Simulation summary

With r2SCAN meta-GGA, we obtain for Sr4Rh2Ga3 [C2/m, no. 12] an imaginary part of the dielectric constant due to interband transitions at 0.5 eV of 51, an imaginary part of the dielectric constant due to interband transitions at 0.75 eV of 35, an imaginary part of the dielectric constant due to interband transitions at 1 eV of 34, an imaginary part of the dielectric constant due to interband transitions at 1.25 eV of 22, an imaginary part of the dielectric constant due to interband transitions at 1.5 eV of 16 and an imaginary part of the dielectric constant due to interband transitions at 2 eV of 9.7.